crystal & symmetry & theory & interband ε2 (3 eV) & interband ε2 (5 eV) \\
\hline
Li6Sr3Pb5 & Immm & DFT (r2SCAN) & 12 & 4.0 \\